| Formula | Symmetry | Case | Method | Remark | Result |
|---|---|---|---|---|---|
| S/SiO₂ (one atom on a pristine free-standing hexagonal bilayer) | - | - | HSE06-D3(BJ) on r2SCAN+rVV10 geometries | barely checked against measurements | adsorption energy at the most favorable site (isolated-atom reference, positive if exothermic) 0.12 eV |
| cubic Cu | #225 | Ta_Cu-O_i pair, supercell, N_sites = 108 | PBEsol on rescaled r2SCAN geometries | not checked against measurements | maximum binding energy among the configurations examined (attraction positive) 0.993 eV |